Calculated properties

Formula  Case  Method  Remark  Result
hydroxylated monoclinic ZrO2(-111), with 4.5 bridging OH per nm², carrying the product of O-H* + Ru(EtCp)(NC4H4) → O-Ru(EtCp)* + pyrrole  H2 adsorbed, surface cell area 1.33 nm²  transition-state theory on ωB97M-V//r2SCAN+rVV10  not checked against measurements; the precursor's own reaction is doubtful  log10 k_des (k_des in s⁻¹) for desorption of the intact molecule at 150 °C 12.8; log10 k_des (k_des in s⁻¹) for desorption of the intact molecule at 250 °C 13.0
clean Mo(110)  reaction [O]* + MoOF4 → F* + [O]MoOF3* at a full inhibitor layer of acetic acid (bound by AcOH → C2H3O* + O* + ½ H2; 3.9 per nm²), surface cell area 1.54 nm²  optB88-vdW//r2SCAN+rVV10  not checked against measurements  final-state energy with products adsorbed, relative to reactants at infinite separation -1.83 eV
clean Cu(111)  reaction [C8H17S]* + Ru(tmm)(CO)3 → [C8H17S]Ru(tmm)(CO)2* + CO (Ru(tmm)(CO)3 = tricarbonyl(trimethylenemethane)ruthenium) at a full inhibitor layer of 1-octanethiol (bound by OctSH → C8H17S* + ½ H2; 6.1 per nm²), less one molecule per cell,, in-plane cell area 1.48 nm², pressure of the gas 10 Pa  transition-state theory on optB88-vdW//r2SCAN+rVV10  not checked against measurements; a structure isn't fully relaxed; from a constrained structure, not a true saddle; other bonds change too; with estimated vibrations  log k (base 10, k in s⁻¹) for the surface reaction from the adsorbed state at 250 °C -19.8; log10 γ (γ = reaction probability per collision) at 250 °C -30.8
clean Ru(0001)  reaction Ru(acac)2(CO)2 → Ru(acac)2(CO)* + CO* (Ru(acac)2(CO)2 = bis(acetylacetonato)dicarbonylruthenium) at a full inhibitor layer of acetylacetone (enol) (bound by Hacac → C5H7O2* + ½ H2; 2.5 per nm²), less one molecule per cell,, surface cell area 1.57 nm²  optB88-vdW//r2SCAN+rVV10  not checked against measurements  apparent activation energy relative to the separated reactants -1.02 eV; activation barrier from the adsorbed state 0.42 eV; ΔE_TS = E_TS(with inhibitor) − E_TS(without inhibitor), best site on each surface 1.85 eV; final-state energy with products adsorbed, relative to reactants at infinite separation -1.17 eV
Si(100)-(2×1), with one H on each dimer atom  reaction MoO2(acac)2 → MoC10H14O5* + O* (MoO2(acac)2 = bis(acetylacetonato)dioxomolybdenum), 2.36 nm² cell  r2SCAN+rVV10  other bonds change too  length of the new O-Si bond in the product (shorter of two) 1.70 Å; length of the new O-Si bond in the product (longer of two) 1.71 Å
clean W(110)  reaction Ru(EtCp)2 → Ru(EtCp)* + EtCp* (Ru(EtCp)2 = bis(ethylcyclopentadienyl)ruthenium) at a full inhibitor layer of aniline (bound by aniline → C6H6N* + ½ H2; 2.7 per nm²), in-plane cell area 1.48 nm², pressure of the gas 10 Pa  transition-state theory on optB88-vdW//r2SCAN+rVV10  not checked against measurements; a structure isn't fully relaxed; from a constrained structure, not a true saddle; the final products' energy is unknown; with estimated vibrations  common logarithm of the net per-site reaction rate in s⁻¹ at 150 °C, competition from other reactions ignored -48.0; common logarithm of the net per-site reaction rate in s⁻¹ at 250 °C, competition from other reactions ignored -39.2; common logarithm of the net per-site reaction rate in s⁻¹ at 350 °C, competition from other reactions ignored -33.1
Ge(100)-(2×1):H with one H per dimer atom  aniline adsorbed, in-plane cell area 1.28 nm², pressure of the gas 10 Pa  transition-state theory on optB88-vdW//r2SCAN+rVV10  not checked against measurements  log10 θ_eq of the intact molecule at 250 °C, neglecting reactions -8.1
bare TiN(100) slab  reaction [C4H9S]* + SiH3(NSi2H6) → NSi2H6* + [C4H9S]SiH3 at a full inhibitor layer of butanethiol (bound by BuSH → C4H9S* + ½ H2; 5.6 per nm²), less one molecule per cell,, surface cell area 1.78 nm²  r2SCAN+rVV10  not checked against measurements; its electronic state is in doubt; other bonds change too; the reference layer relaxed to a lower form  final-state energy with products adsorbed, relative to reactants at infinite separation 0.34 eV